Simulation summary

With r²SCAN with HSE06's shift, we obtain for a-La2O3–Al2O3–ZrO2 (44.4 mol% La2O3, 26.5 mol% Al2O3, 29.1 mol% ZrO2) (remark: a learned potential made the glass) a calculated Tauc gap of 5.484 eV and a refractive index at 633 nm of 1.971.
Calculations on a-Ge38Se29S33 (at.%) with r²SCAN with HSE06's shift (remark: a learned potential made the glass; this method failed a lab check: Tauc gap, between like materials) yield a calculated Tauc gap of 1.738 eV.
With r²SCAN with HSE06's shift, we obtain for amorphous Hf92Sr8 oxide (remark: a learned potential made the glass) a calculated Tauc gap of 5.507 eV and a refractive index at 633 nm of 2.047.
Calculations on amorphous Ge41Te33S26 with r²SCAN with HSE06's shift (remark: a learned potential made the glass; this method failed a lab check: Tauc gap, between like materials) yield a calculated Tauc gap of 0.697 eV.
With r²SCAN with HSE06's shift, we obtain for a-Si0.62B0.26Mg0.12O0.55N0.8 (remark: a learned potential made the glass) a calculated Tauc gap of 4.760 eV and a refractive index at 633 nm of 1.820.
With r²SCAN with HSE06's shift, we obtain for a-HfO2–SrO–La2O3 (55.4 mol% HfO2, 35.9 mol% SrO, 8.7 mol% La2O3) (remark: a learned potential made the glass) a calculated Tauc gap of 5.343 eV and a refractive index at 633 nm of 1.953.
With r²SCAN with HSE06's shift, we obtain for amorphous Si76Al24 oxynitride with 16% N (remark: a learned potential made the glass) a calculated Tauc gap of 6.033 eV and a refractive index at 633 nm of 1.599.
With r²SCAN with HSE06's shift, we obtain for a-Y2O3–Al2O3–HfO2 (51.4 mol% Y2O3, 35.5 mol% Al2O3, 13.1 mol% HfO2) (remark: a learned potential made the glass) a calculated Tauc gap of 5.618 eV and a refractive index at 633 nm of 1.885.